DFT results

formula  system  theory  remark  result
α-cristobalite SiO2(101) with 4.9 single silanols per nm²  surface O atom (bonded to Si, and to Hf of the adsorbate; 0.3 Å below the adsorbate-free surface's top heavy atom) beside the adsorbed product of the step O-HfCl3* + H2O → O-HfCl2(OH)* + HCl (earlier: HfCl4 binds at O-H and loses Cl as HCl), coverage 0.61 per nm²  HSE06 ΔSCF on r²SCAN+rVV10 geometries  its lab check passed, but had no case like this; the product may have lower forms  BE(O 1s) relative to E_vac of the surface prior to adsorption (single-line experimental calibration) 537.41 eV; O 1s CLS relative to the substrate component -0.54 eV
GaN (wurtzite), Li content 4.17% and Hf content 8.33% of cation sites  zero external stress, random alloy modelled by one Ga42Hf4Li2N48 SQS  DFT-HSE06  not checked against measurements  static dielectric constant perpendicular to c at fixed strain 9.70; clamped static relative permittivity along the c axis 11.16
Al2O3/In0.5Ga0.5As(110) interface  model's 6 As atoms bonded to two Ga and one In in the In0.5Ga0.5As in a stack  PBEsol on HSE06 geometries  atoms' shifts narrowly missed their lab check; one small model of the interface; the alloy is an ordered stand-in  average initial-state As 3d core-level shift relative to the mean binding energy inside the In0.5Ga0.5As -0.34 eV; minimum initial-state As 3d core-level shift relative to the mean line inside the In0.5Ga0.5As -0.60 eV; maximum initial-state chemical shift of the As 3d binding energy from its average inside the In0.5Ga0.5As -0.18 eV
pseudomorphic Pd/V(110)  -  r²SCAN+rVV10  -  lower principal misfit strain (positive if stretched) (against its own fcc (111)) -11.7 %; higher principal misfit strain (positive if stretched) (against its own fcc (111)) 8.2 %; misfit strain ε_m, bcc (110) reference at equal volume per atom (tensile positive) -3.6 %